## SnZnPt₆ (P4/mmm)
r2SCAN meta-GGA results
remark: metallic, and in good metals electrons carry most of the heat
bulk modulus divided by modulus of rigidity: 3.09
longitudinal wave velocity: 4.24 km s⁻¹
shear sound velocity: 2.02 km s⁻¹
vm: 2.27 km s⁻¹
Debye temperature θD: 271 K
κL,min: 0.74 W/(m K)

## YFr₃F₇ (Cm)
r2SCAN meta-GGA results
formation energy from the elements: -3.2 eV/atom